Q: What does DFT-PBE give for Ga3Al2InN3P3 [P31m] (+1.5% biaxial strain in the (11-20) plane)?
A: The relative change in the (11-20) interplanar spacing is -1.230 %.

Q: What does DFT-PBEsol give for ordered InP0.4As0.6 [R3m] (+1.5% biaxial strain in the (11-20) plane)?
A: The relative change in the (11-20) interplanar spacing is -1.033 %.

Task: estimate the DFT (LDA) result for GaInAsBi [P3m1] (+1% biaxial strain in the (11-20) plane).
Answer: relative change in the (11-20) interplanar spacing -0.671 %

Task: estimate the DFT (LDA) result for hexagonal InGaO3 [P63/mmc] (-4.5% biaxial strain in the (11-20) plane).
Answer: relative change in the (11-20) interplanar spacing 5.494 %

Task: estimate the DFT-PBEsol result for AuCu5I6 [P3m1] (+2% biaxial strain in the (11-20) plane).
Answer: relative change in the (11-20) interplanar spacing -2.180 %

Task: estimate the DFT-PBE result for AgCuAl2 [R3m] (-2% biaxial strain in the (11-20) plane).
Answer: relative change in the (11-20) interplanar spacing 2.488 %

Q: What does DFT-PBE give for ordered Cd0.5Zn0.5O [R3m] (-0.5% biaxial strain in the (11-20) plane)?
A: The relative change in the (11-20) interplanar spacing is 0.573 %.

Task: estimate the DFT-PBEsol result for wurtzite aluminum antimonide (-0.5% biaxial strain in the (11-20) plane).
Answer: relative change in the (11-20) interplanar spacing 0.349 %

Q: What does DFT-PBEsol give for TaGeSi [P3212] (+1% biaxial strain in the (11-20) plane)?
A: The relative change in the (11-20) interplanar spacing is -0.472 %.

Q: What does rev-vdW-DF2 give for Mn2AsP2 [P63/mmc] (+0.75% biaxial strain in the (11-20) plane)?
A: The relative change in the (11-20) interplanar spacing is -0.562 %.

Task: estimate the DFT-PBE result for ordered Hg0.5Zn0.5Te [R3m] (+1.2% biaxial strain in the (11-20) plane).
Answer: relative change in the (11-20) interplanar spacing -0.931 %

Task: estimate the DFT (r2SCAN) result for ThRu3Si2 [P6/mmm] (+2% biaxial strain in the (11-20) plane).
Answer: relative change in the (11-20) interplanar spacing -1.582 %

Task: estimate the DFT-PBE result for ScTaC2 [P63/mmc] (+1% biaxial strain in the (11-20) plane).
Answer: relative change in the (11-20) interplanar spacing -0.574 %

Task: estimate the DFT-PBEsol result for Au5Ga [R32] (+1% biaxial strain in the (11-20) plane).
Answer: relative change in the (11-20) interplanar spacing -1.597 %

Q: What does DFT-PBEsol give for CrTiNbN3 [P3m1] (+2% biaxial strain in the (11-20) plane)?
A: The relative change in the (11-20) interplanar spacing is -1.387 %.

Q: What does rev-vdW-DF2 give for ordered Sn0.2Ge0.8S0.2Te0.8 [R3m] (-1.5% biaxial strain in the (11-20) plane)?
A: The relative change in the (11-20) interplanar spacing is 0.736 %.

Task: estimate the DFT (r2SCAN) result for WMoPt3Al7 [P312] (-3% biaxial strain in the (11-20) plane).
Answer: relative change in the (11-20) interplanar spacing 3.421 %

Task: estimate the DFT-PBEsol result for NiAs-type nickel(II) sulfide (-1.2% biaxial strain in the (11-20) plane).
Answer: relative change in the (11-20) interplanar spacing 1.609 %

Task: estimate the DFT-PBEsol result for ordered Cd0.75Zn0.25S0.5Se0.5 [R3m] (-3% biaxial strain in the (11-20) plane).
Answer: relative change in the (11-20) interplanar spacing 3.335 %

Q: What does DFT-PBEsol give for wurtzite boron nitride (+1% biaxial strain in the (11-20) plane)?
A: The relative change in the (11-20) interplanar spacing is -0.203 %.

Q: What does DFT-PBE give for InGa2AlSb4 [R3m] (+1% biaxial strain in the (11-20) plane)?
A: The relative change in the (11-20) interplanar spacing is -0.621 %.

Task: estimate the DFT-PBEsol result for EuGe2-type CaSi2 [P-3m1] (-0.75% biaxial strain in the (11-20) plane).
Answer: relative change in the (11-20) interplanar spacing 0.434 %

Q: What does DFT-PBE give for In2AlP3 [P3m1] (+1% biaxial strain in the (11-20) plane)?
A: The relative change in the (11-20) interplanar spacing is -0.620 %.

Q: What does DFT-PBE give for ordered Al0.5In0.5P0.5As0.5 [R3m] (-0.8% biaxial strain in the (11-20) plane)?
A: The relative change in the (11-20) interplanar spacing is 0.518 %.

Q: What does DFT-PBEsol give for wurtzite gallium phosphide (+1.5% biaxial strain in the (11-20) plane)?
A: The relative change in the (11-20) interplanar spacing is -0.758 %.

Task: estimate the DFT (LDA) result for GeSi2N4 [R3m] (+2.4% biaxial strain in the (11-20) plane).
Answer: relative change in the (11-20) interplanar spacing -0.777 %

Task: estimate the PBE+D3(BJ) result for TaWMo2Se8 [P-6m2] (-1% biaxial strain in the (11-20) plane).
Answer: relative change in the (11-20) interplanar spacing 0.332 %

Task: estimate the DFT (r2SCAN) result for ordered Sn0.5Ge2.5N4 [R-3m] (-1.6% biaxial strain in the (11-20) plane).
Answer: relative change in the (11-20) interplanar spacing 0.798 %

Q: What does DFT-PBEsol give for wurtzite InP [P63mc] (-2% biaxial strain in the (11-20) plane)?
A: The relative change in the (11-20) interplanar spacing is 1.678 %.

Q: What does DFT-PBE give for dihafnium sulfide [P63/mmc] (-0.5% biaxial strain in the (11-20) plane)?
A: The relative change in the (11-20) interplanar spacing is 0.465 %.

Q: What does DFT-PBE give for In2Ga3AlN6 [P3m1] (-1.6% biaxial strain in the (11-20) plane)?
A: The relative change in the (11-20) interplanar spacing is 1.206 %.

Q: What does DFT-PBE give for α-quartz silica (+2% biaxial strain in the (11-20) plane)?
A: The relative change in the (11-20) interplanar spacing is -0.007 %.